Computed values

the reaction Ru(hfac)2(CO)2* + O* → Ru(hfac)(CO)2* + CF3C(O)2CHC(CF3)O* on Ru(0001) (hfac: hexafluoroacetylacetonate) was studied in r2SCAN+rVV10//rev-vdW-DF2 (remark: the same calculation in rev-vdW-DF2 missed its lab check; only an estimate, as no saddle converged), where its activation barrier from the separately adsorbed reactants equals 2.22 eV.
Within optB88-vdW//rev-vdW-DF2, the reaction MoO2Cl2* + H* → MoO2Cl* + HCl* on Mo(321) precovered with 10.8 H per nm² (1.11 nm² cell) (remark: the same calculation in rev-vdW-DF2 missed its lab check on clean surfaces' barriers; a pose with a barely broken bond is lower; an adsorbed state may be short-lived; it may split as it lands; the layer rearranges into a higher form than its reference, and a lower one may exist; only an estimate, as no saddle converged) is found to have an activation barrier from the separately adsorbed reactants of 1.93 eV.